transition-state theory on HSE06-D3(BJ)//r2SCAN+rVV10 run on hydroxylated monoclinic HfO2(-111), with 2.3 terminal OH, 2.3 bridging OH and 2.3 H2O per nm², reaction O-H* + SiH2(NEt2)2 → O-SiH2(NEt2)* + HNEt2 (first ligand exchange), 1.31 nm² cell (remark: r2SCAN+rVV10 missed its lab check on barriers; a lower path may exist; other bonds change too) finished: log10 of the rate constant of crossing the barrier in s⁻¹ (from the adsorbed state, 100 °C) = -1.9, log10 of the rate constant of crossing the barrier in s⁻¹ (from the adsorbed state, 200 °C) = 1.2, log10 of the rate constant of crossing the barrier in s⁻¹ (from the adsorbed state, 300 °C) = 3.1, log10 of the rate constant of crossing the barrier in s⁻¹ (from the adsorbed state, 400 °C) = 4.5
r2SCAN + T-matrix and Boltzmann transport run on zinc-blende GaAs (F-43m), Hf on Ga's site, neutral, 1 unpaired electron, 1e20 defects/cm³ (remark: this method missed its lab check; leaves out scattering by the defect's spin or reorientation; the force constants are rough; sensitive to a small gap between the defect's levels) finished: reduction of the lattice thermal conductivity at 300 K = 50 %, added thermal resistivity at 300 K = 23 m K/kW
HSE06 ΔSCF on r2SCAN+rVV10 geometries run on clean MgO(100), O atom (bonded to C, and to 4 Mg of the surface) of intact adsorbed Mo(CO)6, coverage = 0.71/nm2 (remark: not checked against measurements; a bond of the surface opens) finished: core-level O 1s binding-energy shift (relative to O bonded to C in gaseous hexacarbonylmolybdenum) = -3.82 eV
DD-PBE0 on HSE06 geometries run on ZnO (zinc oxide), tin-on-zinc substitution neighboring a silver-on-zinc substitution, charge +2, spin 1/2, about C1 symmetry, nucleus: Zn with 4 O at 1.96 to 1.98 Å, 3.47 Å from the atom with the most spin (remark: the isotropic part lacks core polarization) finished: isotropic ⁶⁷Zn hyperfine coupling a = -5.75 MHz, axial ⁶⁷Zn hyperfine coupling b (A∥ = a + 2b) = -0.88 MHz
hybrid DFT (HSE06) run on 4H-SiC, sulfur-on-carbon substitution neighboring a gallium-on-silicon substitution, ground-state configuration in each charge state (remark: not checked against measurements) finished: relaxation volume (charge +1, Fermi level at the valence band top) = 13.1 Å³, relaxation volume (charge +1, Fermi level at the conduction band bottom) = 13.5 Å³, slope of the formation energy with tensile biaxial strain in the (001) plane (charge +1, Fermi level at the valence band top) = -374 meV/%, slope of the formation energy with tensile strain under uniaxial stress along [100] (charge +1, Fermi level at the valence band top, minimum over orientations) = -162 meV/%, slope of the formation energy with tensile strain under uniaxial stress along [100] (charge +1, Fermi level at the valence band top, maximum over orientations) = -141 meV/%
DFT-LDA run on (111)-stacked superlattice of perovskite-structured BaTiO3 and BaSnO3, stress-free R-3m phase, 3/1 cation-plane repeat, referred to the pseudocubic cell with a ≤ b ≤ c (remark: not checked against measurements; functionals disagree on whether it's polar) finished: ionic polarization from formal charges = 0.0 μC/cm²
harmonic transition-state theory on RPBE//rev-vdW-DF2 run on reaction Hf(CH3O)(MeCp)2(CH3)* → Hf(CH3O)(MeCp)2* + CH3* on Si-terminated HfSi(210) (axes b < c < a) (remark: the reactant is unbound in this method, so this means little) finished: log10 of the forward rate constant in s⁻¹ (200 °C) = 5.8, log10 of the forward rate constant in s⁻¹ (300 °C) = 7.1, log10 of the forward rate constant in s⁻¹ (400 °C) = 8.0
DD-r2SCAN run on diamond cubic Si (Fd-3m), Sb on Si's site next to interstitial C, net spin 0 μB at charge +1 and 1 μB at charge 0 (remark: such values missed their lab check) finished: relaxation energy (charge +1, from the geometry of charge 0) = 0.18 eV, Huang Rhys factor (charge +1, from the geometry of charge 0) = 8.7, effective phonon energy (charge +1, along the +1/0 configuration coordinate) = 20 meV, relaxation energy (charge 0, from the geometry of charge +1) = 0.11 eV, Huang Rhys factor (charge 0, from the geometry of charge +1) = 5.5, effective phonon energy (charge 0, along the +1/0 configuration coordinate) = 20 meV
r2SCAN on r2SCAN+rVV10 geometries run on SiO2(101) (α-cristobalite, single SiOH: 4.9 nm⁻²), Mn atom (in CHMnO2; bonded to O, and to 3 O of the surface) of the adsorbed product of the step O-Mn(EtCp)* + HCOOH → O-Mn(O2CH)* + EtCpH (earlier: Mn(EtCp)2 binds at O-H and loses EtCp as EtCpH), coverage = 0.61/nm2 (remark: the product may have lower forms) finished: Bader charge of Mn (ground state) = 1.52 e, local spin moment of Mn (ground state) = 4.32 μB
CCSD(T)//ωB97X-D3(BJ) run on dissociative attachment of a free electron to NbCl5(NH3) (gas phase, products NbCl4(NH3)⁻ and Cl) (remark: not checked against measurements; a large triples correction) finished: thermochemical threshold energy at 0 K = 0.67 eV
HSE06 on r2SCAN geometries run on amorphous In-Ga-Zn-O (In:Ga:Zn = 2:1:3), O atom (bonded to 1 In and 3 Zn; 3.30 Å from the defect) at an O vacancy (charge 0; the missing O was bonded to 3 In and 1 Zn; nearest metals Zn at 1.9 Å, In at 1.9 Å, In at 2.1 Å, In at 2.3 Å and Ga at 3.3 Å) (remark: such values missed their lab check; a learned potential made the glass) finished: quadrupole coupling C_Q of ¹⁷O = -1.18 MHz
r2SCAN+rVV10 run on Ge(111), with one H on each top Ge atom, etch step (*Ge)GeH(OH)2 + HF(g) + H2O(g) → *GeH + GeHF(OH)2(g) + H2O(g) (HF breaking the last Ge-Ge back bond, with H2O as the proton's relay), 1.25 nm² cell finished: zero-point correction to the activation barrier (from the adsorbed state) = -0.04 eV, zero-point correction to the transition-state energy (relative to the separated reactants) = 0.16 eV, zero-point correction to the co-adsorption energy of both molecules before reaction = 0.21 eV, zero-point correction to the reaction energy (from the separated reactants to the separated products) = -0.01 eV
DD-r2SCAN run on c-In2O3, vacancy on the indium sublattice neighboring a zinc-on-indium substitution, first In site 6-coordinate by O, mean 2.18 Å, second In site 6-coordinate by O, mean 2.19 Å, spin-only moments 3 μB (charge +1) and 2 μB (charge 0) (remark: the same atoms are lower as another defect; the spin is unsure; such values missed their lab check) finished: vertical emission energy if radiative (electron capture at charge +1) = 1.02 eV, vertical photoionization energy (electron release from charge 0) = 3.19 eV
DFT (r2SCAN) run on amorphous InGaO_x (In/Ga = 3/1), O atom (neighbours In at 2.12 Å (which has 5 O), In at 2.21 Å (5 O), In at 2.21 Å (6 O), In at 2.23 Å (6 O); 2.67 Å from the defect) at an O vacancy (charge 0; the missing O was bonded to 4 In; nearest metals In at 1.8 Å, In at 2.0 Å, In at 2.4 Å, In at 2.6 Å and In at 3.3 Å) (remark: not checked against measurements; a learned potential made the glass; it may ionize in a larger cell; with the core hole its sign may differ) finished: initial-state O 1s binding-energy shift (relative to its element's mean in the defect-free film) = 0.17 eV, initial-state O 1s binding-energy shift (relative to the same atom without the defect) = 0.35 eV
optB88-vdW//rev-vdW-DF2 run on H2 adsorbed on Mo(321) precovered with 1.8 C6H6 per nm², 1.67 nm² cell (remark: the same calculation in rev-vdW-DF2 missed its lab check on clean surfaces; it may split as it lands) finished: adsorption energy (negative if bound) = -0.27 eV
DFT (PBEsol) run on Mn_Si at the (111) twin boundary of MnP-type NiSi, one impurity atom per 1.14 nm² (remark: not checked against measurements; the cut leaves faces that lie above the crystal's plain ones) finished: Rice-Wang change in the work of separation per solute atom (negative if embrittling) (solute at its most stable site on either fracture surface) = -0.60 eV
ωB97M-V//ωB97X-D3(BJ) run on the gas-phase dissociation Ga(OH)(Me-amd)2⁻ (rearranged) → Ga(OH)(Me-amd)⁻ + Me-amd, Me-amd: N,N'-dimethylacetamidinato (remark: not checked against measurements; the ion is at best metastable; a dipole-bound anion wouldn't show in this basis) finished: dissociation energy at 0 K = 2.28 eV
harmonic transition-state theory on optB88-vdW//rev-vdW-DF2 run on the reaction Si2H6* → 2 SiH3* on Ru(0001) precovered with 5.9 Cl per nm², 1.02 nm² cell (remark: the same calculation in rev-vdW-DF2 missed its lab check on clean surfaces' barriers; the barrier may be too low, as DFT didn't follow the whole path) finished: log10 of the backward rate constant in s⁻¹ (300 °C, per site at unit coverages) = 1.0, log10 of the reaction probability per collision from the gas (300 °C, if the layer doesn't block it) = 0.0
rev-vdW-DF2 run on Co(CO)3(NO)* → Co(CO)3* + NO* on N-precovered, Si-terminated CoSi2(111) (5.4 N/nm²), 1.12 nm² of surface per periodic cell (remark: the layer has a lower arrangement that the search missed; the barrier may be too high, as the path starts above the reactants' lowest state; the saddle has no imaginary mode on a rigid slab; the surface itself rearranges; the layer rearranges into a higher form than its reference, and a lower one may exist; may include a further rebuilding of the surface; the layer is metastable) finished: Co-N distance in the transition state (breaking bond) = 2.50 Å, net Bader charge on the adsorbate in the transition state = -2.15 e, zero-point correction to the forward barrier = -0.03 eV
RPBE on r2SCAN geometries run on TiSi2 (Fddd), Ca migration by the vacancy mechanism, on Si's site, paired with a vacancy of Si, axes a < b < c (remark: not checked against measurements) finished: solute-vacancy binding energy (positive if they attract) = 1.36 eV
RPBE on rescaled r2SCAN geometries run on single O atom inserted into amorphous Ti35Si22N43, no ZPVE, mean of per-cell values (remark: not checked against measurements; a most stable site has a host atom moved to another place, and a lower one may have been missed; a site's energy may be too low, if the glass itself settled; a cell of the glass isn't fully settled; the settled glass's own saddles weren't calculated, which makes the barrier unsure; for H in metallic glasses such barriers are mostly above the measured ones; a learned potential made the glass) finished: activation energy of diffusion = 2.29 eV
ωB97M-V/SMD//B3LYP-D4 run on OH⁻ attack on a ScF2(H2O)-OSc(OH)2(H2O) cluster representing Sc2O3 with Sc–O bond rupture in aqueous medium, reactants plus 3 explicit H2O, etchant conc. 1 M, hydrolysis route (remark: this method missed its lab check; the metal has fewer neighbors than in many solids, so may react far more easily than its film; the metal may hold too few waters; ωB97M-V's barriers on metals are below measured ones; forms with a further bridge, which can be much lower, were left out) finished: Gibbs energy barrier at 25 °C (largest rise from the reactants or any minimum reached first) = 38.6 kJ/mol, log10 of the Eyring rate per bond in s⁻¹ (25 °C, 1 mol/L of etchant) = 6.0
HSE06-D3(BJ)//r2SCAN+rVV10 run on fluorinated m-HfO2(-111) with 18.3 F/nm², reaction Hf* + 4 F* + 3 HCOOH(g) → Hf vacancy + HfF(HCOO)3(g) + 3 HF(g) at a top Hf atom (originally bonded to 6 F; already out on the surface, 6.3 Å from its lattice site), for a reconstructed variant of the surface, lateral cell area 1.31 nm² (remark: r2SCAN+rVV10 missed its lab check on which materials etch; the surface has many rebuilt forms, and lower ones may exist; the surface is metastable, as it has a lower form) finished: overall reaction energy per atom removed = 2.94 eV
CCSD(T)//ωB97X-D3(BJ) run on the gas-phase oxidative addition Ru(tmm)(CO)2 + SiH4 → RuH(SiH3)(tmm)(CO)2, tmm: trimethylenemethane (remark: the same calculation in ωB97M-V missed its lab check on transition metals' reaction enthalpies; a species has a lower, rearranged form; the bond is only partly broken in the product) finished: reaction enthalpy at 298 K = -117.6 kJ/mol
PBE0-D3(BJ)/SMD//B3LYP-D4 run on aqueous-phase Si–Br bond breaking induced by the OH⁻ ion in Si(SiH3)3–Br (model cluster for halogen-etched silicon), direct reaction in 1 M etchant without forming an adduct, 4 extra explicit solvent waters (remark: this method missed its lab check; the change with temperature is unreliable; rough, as its top isn't a saddle) finished: log10 of the Eyring rate per bond in s⁻¹ (80 °C, 1 mol/L of etchant) = 6.1
r2SCAN + harmonic transition-state theory run on N vacancy near the interface of SiO2 on polar Al0.25Ga0.75N surfaces, 3.9 Å into the Al0.25Ga0.75N from interface 1, the metal face, (0001), of Al0.25Ga0.75N against SiO2, total charge +2, reaction: H in the N vacancy → the vacancy + H on a nearby anion (remark: one path at one site in one model; only H's modes are counted; no tunnelling; not checked against measurements) finished: kinetic isotope effect on the forward rate, hydrogen over deuterium (at 125 °C) = 1.2, kinetic isotope effect on the forward rate, hydrogen over deuterium (at 400 °C) = 1.3
DLPNO-CCSD(T)/CBS//B3LYP-D4 plus ωB97M-V/SMD solvation run on wet etching of the B-O bond of [BF3-OSiH3]⁻ by water (cluster model of borosilicate glass), adduct-free direct route in pure H₂O, 3 explicit waters in addition to the reactants (remark: this method missed its lab check) finished: Gibbs energy of the reactant complex relative to the separated reactants (25 °C) = 16.3 kJ/mol, Gibbs energy of the transition state relative to the separated reactants (B-O forms and B-O breaks, 25 °C) = 159.4 kJ/mol, Gibbs energy of the product complex relative to the separated reactants (25 °C) = 27.3 kJ/mol
DD-PBE0 on r2SCAN+rVV10 geometries run on perovskite-phase CaTiO3 with Zn occupying 1 of the Ti sites and La occupying 2 of the Ca sites in 8 formula units, stress-free P1 structure, lowest-energy arrangement identified (remark: not checked against measurements) finished: computed band gap = 3.34 eV
HSE06 on r2SCAN+rVV10 geometries run on tetragonal (P42/nmc) HfO2 with Y on 12.5% of the cation sites and compensating vacancies on 3.12% of the O sites, clamped to the polar phase's (111) plane at -2% biaxial strain, in its own lowest orientation, one quasi-random Hf28Y4O62 cell (remark: the same calculation in r2SCAN+rVV10 missed its lab check; the tetragonal cell is distorted, and is tetragonal only on average) finished: energy relative to the polar Pca21 film = -21.9 meV per formula unit
TASK run on missing O atom with H added, near the boundary of amorphous HfO2 on amorphous SiO2, 5.5 Å into the a-SiO2 from interface 1 (remark: one site in one model; a metastable level in HSE06; the passivant doesn't stay bonded at the defect; the same calculation in HSE06 missed its lab check) finished: transition level above valence band of amorphous HfO2 (+3/+2) = 1.81 eV
HSE06 ΔSCF on r2SCAN geometries run on amorphous In-Ga-Zn-O (In:Ga:Zn = 1:4:1), O atom (neighbours Ga at 1.86 Å (which has 4 O), Ga at 1.96 Å (3 O), In at 2.14 Å (6 O); 2.28 Å from the defect) at an O vacancy (charge 0; the missing O was bonded to 3 Ga; nearest metals Ga at 1.2 Å, Ga at 1.7 Å, Ga at 3.0 Å, Zn at 3.1 Å and Ga at 3.5 Å) (remark: not checked against measurements; a learned potential made the glass) finished: core-level O 1s binding-energy shift (relative to its element's mean in the defect-free film) = 0.18 eV
HSE06 on r2SCAN+rVV10 geometries run on lanthanum-doped Hf0.75Zr0.25O2 in the polar Pca2_1 phase, La on 6.25% of cation sites with compensating V_O on 1.56% of O sites, zero stress, single Hf23Zr7La2O63 SQS, lowest-energy unconstrained switching path found, 32 f.u. reversed finished: computed band gap (at the transition state) = 5.24 eV